Computed values

free pair of neutral helium and cadmium atoms, lowest potential curve found, separated-atom asymptote set to zero by scalar-relativistic PBE0 (remark: not checked against measurements) -> interatomic potential energy U(r) at r = 0.3 Å 847.8 eV, interatomic potential energy U(r) at r = 0.35 Å 585.2 eV, interatomic potential energy U(r) at r = 0.4 Å 412.3 eV, interatomic potential energy U(r) at r = 0.45 Å 297.1 eV, interatomic potential energy U(r) at r = 0.5 Å 219.1 eV, interatomic potential energy U(r) at r = 0.6 Å 127.0 eV
CsCl-type LaAg (Pm-3m), r2SCAN-optimized geometry by HSE06 hybrid DFT (remark: the lattice has imaginary phonons at 295 K in one or more functionals) -> ballistic-limit conductance per cross-sectional area, current crossing the (001) plane 0.553 ×10¹⁵ S/m², ballistic-limit conductance per cross-sectional area, current crossing the (110) plane 0.599 ×10¹⁵ S/m², ballistic-limit conductance per cross-sectional area, current crossing the (111) plane 0.629 ×10¹⁵ S/m²
the reaction Al(C2H5)2* + TiBr4* → Al(C2H5)2Br* + TiBr3* on Al-terminated Al3Ti(110) by harmonic transition-state theory on rev-vdW-DF2 (remark: this method missed its lab check on barriers; the program warned about an electronic state; a reactant or product has no intact minimum) -> log₁₀(k1/s⁻¹), forward step, per site with θ = 1 for each adsorbed reactant, T = 200 °C 8.6, log₁₀(k1/s⁻¹), forward step, per site with θ = 1 for each adsorbed reactant, T = 300 °C 9.2, log₁₀(k1/s⁻¹), forward step, per site with θ = 1 for each adsorbed reactant, T = 400 °C 9.7
C54-TiSi2, substitutional Mo on the Ti site by RPBE (remark: not checked against measurements) -> trace of the relaxation volume tensor -3.1 Å3, slope of the defect formation energy versus biaxial strain in the (001) plane (tensile positive) 41 meV/%, strain derivative of the defect formation energy under uniaxial tension along [100] 19 meV/%
hydroxylated (-111) face of monoclinic-phase HfO2 with singly coordinated OH at 2.3 nm⁻² and bridging OH at 2.3 nm⁻², band of the twist of CH2 bonded to C and S (mixed with the rock of CH3 bonded to C; wag of CH2 bonded to C and S; one mode per cell) at the reacting site after the step OH* + EtSH → SEt* + H2O, 1.3 nm² surface cell by r2SCAN+rVV10 (remark: not checked against measurements; the product may have lower forms) -> per-cell infrared absorption intensity for light polarized normal to the surface 1.0 km/mol
splitting of WS(g) into atomic tungsten and atomic sulfur by B2GP-PLYP-D3(BJ)//ωB97X-D3(BJ) (remark: not checked against measurements; includes a large, rough spin-orbit shift; a ground state's spin is unsure; spin-contaminated) -> bond dissociation energy (BDE) at 0 K 5.36 eV
gas-phase ligand-exchange reaction IrF6 + SiH2I2 → IrF5I + SiH2FI by PW6B95-D3(BJ)//ωB97X-D3(BJ) (remark: not checked against measurements; strong spin-orbit coupling is left out) -> 298 K reaction enthalpy -133.2 kJ mol⁻¹
Sc-doped wurtzite AlN with Sc on 41.7% of cation sites, (0001) film, 0% biaxial strain, one Al28Sc20N48 SQS, single-domain by r2SCAN+rVV10 (remark: not checked against measurements) -> elastic modulus C11 298 GPa, elastic modulus C12 153 GPa, elastic modulus C13 139 GPa, elastic modulus C33 168 GPa, elastic modulus C44 103 GPa
Mo(NtBu)2(NMe2)2 adsorbed on amorphous SiO2 with 2.1 OSiMe3 and 2.1 OH per nm², adsorbed as the whole molecule, 0.69 per square nanometre by HSE06-D3//r2SCAN+rVV10 (remark: not checked against measurements; one small patch, and a learned potential made the glass; the surface is metastable, as it has a lower form) -> adsorption energy (negative if bound) -1.03 eV
bond scission of adsorbed CH3NHC that gives CH2NHC* and H* on nickel (111) by harmonic transition-state theory on RPBE//rev-vdW-DF2 -> log10 kf(200 °C) in s⁻¹ -3.3, log10 kf(300 °C) in s⁻¹ -0.7, log10 kf(400 °C) in s⁻¹ 1.2, log10 of the reverse rate constant in s⁻¹ at 300 °C, per site at unit coverages 9.1
gas-phase dissociation SnMeBr⁺ → SnMe⁺ + Br by ωB97M-V//ωB97X-D3(BJ) (remark: not checked against measurements) -> fragmentation energy at 0 K 1.65 eV
bare Cu(111) substrate, ordered monolayer of the carboxylic acid C3H6O2 (R-COOH → RCOO* + ½ H2, R = ethyl) by rev-vdW-DF2 (remark: this kind of calculation missed its lab check) -> optimal packing density among 3.64, 4.55 and 5.21 (lowest energy per molecule) 4.55 molecules/nm²
amorphous In-Ga-Zn-O (In:Ga:Zn = 2:1:1), nearest metal to an H on metal at an O vacancy holding one H (charge +1) by r2SCAN meta-GGA (remark: such values missed their lab check; a learned potential made the glass) -> ⁷¹Ga QCC magnitude (C_Q), avg. of 7 sites where the metal is Ga 18.3 MHz, minimum magnitude of C_Q(⁷¹Ga) over 7 such Ga sites 6.0 MHz, maximum absolute ⁷¹Ga quadrupolar coupling constant C_Q among 7 sites where that atom is Ga 26.8 MHz, 1σ scatter in the magnitude of C_Q(⁷¹Ga) over 7 sites occupied by Ga 6.9 MHz
Si40C44H60 model of a-SiC:H at 42 at% H, one Ne atom, lowest-energy site in one cell, centered 2.93 Å from the nearest atom of the pristine glass, shortest contact Ne–H 2.93 Å by r2SCAN on r2SCAN+rVV10 geometries (remark: not checked against measurements; the glass is a bond-switching model) -> solution energy E_sol (gas-phase reference, negative = bound) -0.06 eV
reaction Ni(Me-amd)* → Ni* + Me-amd* on Al/Ni-terminated NiAl(110) precovered with 4.3 CN per nm², 0.94 nm² cell, Me-amd: N,N'-dimethylacetamidinate by RPBE//rev-vdW-DF2 (remark: this method puts whole depositions too far uphill; the surface itself rearranges; the layer rearranges into a higher form than its reference, and a lower one may exist; the search may have missed a lower arrangement of the layer) -> ΔE_rxn (species adsorbed separately) -0.60 eV
Ru(C2H5) + O → Ru(CH3CH) + OH reaction with all species adsorbed on Ru(0001) by r2SCAN+rVV10//rev-vdW-DF2 (remark: the same calculation in rev-vdW-DF2 missed its lab check) -> activation energy relative to the separately adsorbed reactants 1.45 eV
clean (110) surface of tantalum in comparison with amorphous SiO2 bearing 4.1 OH per square nanometer, initial uptake of HfCl4 with no inhibitor, precursor supplied at 10 Pa by transition-state theory on r2SCAN+rVV10 (no better than guessing on published processes) (remark: this method missed its lab check on sticking probabilities; first steps on ideal surfaces, not a film's selectivity; one patch of a glass that a learned potential made; the slab has a lower form; this approach missed its lab check on selectivity; uptake on Ta(110) may be too high) -> log10(R_Ta(110)/R_SiO2) for uptake at 150 °C 0.0, log10(R_Ta(110)/R_SiO2) for uptake at 250 °C 0.0, log10(R_Ta(110)/R_SiO2) for uptake at 350 °C 0.0
CH3CH2CHC adsorbed on Pt(111) by RPBE//rev-vdW-DF2 (remark: the same calculation in rev-vdW-DF2 missed its lab check) -> ΔE_form (ref. CH4(g) and H2(g)) 3.88 eV
the reaction Mo(NH2)F3* → Mo(NH)F3* + H* on Mo/N-terminated β-Mo2N(001) by rev-vdW-DF2 (remark: this method puts whole depositions too far uphill) -> ΔE_rxn (species adsorbed separately) -0.17 eV
the gas-phase dissociative ionization e⁻ + BMe(NMe3) → BMe⁺ + NMe3 + 2 e⁻ by r2SCAN-D4//ωB97X-D3(BJ) (remark: not checked against measurements) -> 0 K thermochemical limit for the reaction 9.02 eV
breaking of the Si-O bond in a cluster model of SiO2, SiF3-OSi(OH)3, on reaction with NH3 in the aqueous phase, microsolvated by 3 extra waters, 1 mol/L etchant, associative route by ωB97M-V/SMD//B3LYP-D4 (remark: this method missed its lab check) -> gas-phase electronic contribution to the activation free energy at 25 °C -9.0 kJ mol⁻¹, continuum solvation correction ΔΔG_solv to the free-energy barrier at 25 °C 100.1 kJ mol⁻¹, zero-point vibrational energy (ZPVE) contribution to the Gibbs energy of activation at 25 °C -12.6 kJ mol⁻¹, thermal contribution to the activation enthalpy (excluding zero-point energy) at 25 °C 3.9 kJ mol⁻¹, entropy correction (-TΔS) to the Gibbs activation energy at 25 °C -9.6 kJ mol⁻¹
cubic Cd1 Li2 Sn1 (Fm-3m), r2SCAN-optimized geometry by PBEsol + Boltzmann transport with a constant relaxation time (remark: the same calculation in r2SCAN missed its lab check on Hall coefficients for a constant mean free path; the lattice has imaginary phonons at 295 K in one or more functionals; the mean Hall coefficient's sign depends on the scattering that is assumed) -> ordinary low-field Hall coefficient RH at 295 K (negative for electrons) -0.464 ×10⁻¹⁰ m³/C
gas-phase protolysis MoH2Cp2 + CH3OH → MoH2(CH3O)Cp + CpH by ωB97M-V//ωB97X-D3(BJ) (remark: this method missed its lab check on activation energies) -> enthalpic barrier at 298 K from infinitely separated reactants along the singlet reaction path 171.9 kJ mol⁻¹
cubic Cu2 O1 (Pn-3m), substitutional B on the Cu site by r2SCAN with HSE06 band edges (remark: a further charge may be stable) -> max. stable charge state q 2 e, minimum stable charge state 0.00 e